We ran r²SCAN on ScCo [Pm-3m] and found that its volumetric mass density is 5.58 g/cc, its decomposition energy ΔEd (compound minus competing phases) is -78 meV per atom, its energy of cohesion is 4.67 eV/atom and its density of states at the Fermi level is 0.29 per eV per atom. We ran r2SCAN+rVV10 on orthorhombic PbHfO3 [Pnma, no. 62] and found that its volumetric mass density is 9.85 g/cc, its decomposition energy ΔEd (compound minus competing phases) is 113 meV per atom and its energy of cohesion is 6.39 eV/atom. When Li2Th3P4 [R-3m] is calculated with r2SCAN+rVV10, the volumetric mass density is 6.83 g/cc, the decomposition energy ΔEd (compound minus competing phases) is 11 meV per atom, the energy of cohesion is 5.52 eV/atom and the density of states at the Fermi level is 0.37 per eV per atom. When cubic Cu6VO8Br [Fm-3m, no. 225] is calculated with r²SCAN, the volumetric mass density is 5.84 g/cc, the decomposition energy ΔEd (compound minus competing phases) is 44 meV per atom, the energy of cohesion is 4.33 eV/atom and the density of states at the Fermi level is 0.36 per eV per atom. We ran GGA-PBE on Cu2FeNbS4 [P-42m] and found that its volumetric mass density is 3.95 g/cc, its decomposition energy ΔEd (compound minus competing phases) is 89 meV per atom and its energy of cohesion is 4.46 eV/atom. When rhombohedral TlInI2 [R-3m, no. 166] is calculated with r2SCAN+rVV10, the volumetric mass density is 5.74 g/cc and the energy of cohesion is 2.56 eV/atom. When orthorhombic ZrFeSi [Pnma, no. 62] is calculated with r²SCAN, the volumetric mass density is 6.29 g/cc, the decomposition energy ΔEd (compound minus competing phases) is -41 meV per atom, the energy of cohesion is 5.71 eV/atom and the density of states at the Fermi level is 0.25 per eV per atom. We ran r²SCAN on Chevrel phase LiMo6Se8 [R-3, no. 148] and found that its volumetric mass density is 6.43 g/cc, its decomposition energy ΔEd (compound minus competing phases) is 19 meV per atom, its energy of cohesion is 4.40 eV/atom and its density of states at the Fermi level is 0.59 per eV per atom.